First-principles data

α-cristobalite SiO2(101) with a single-silanol density of 4.9 nm⁻², band of the O-H stretch of weakly hydrogen-bonded OH bonded to Si (4 modes per cell) at the reacting site before the step O-MoOCl3* + H2O → O-MoOCl2(OH)* + HCl (earlier: MoOCl4 binds at O-H and loses Cl as HCl), 1.6 nm² per periodic cell
functional: GGA-PBEsol
remark: not checked against measurements; rough, from few k-points
infrared intensity (per cell, summed over both in-plane directions): 1200 km/mol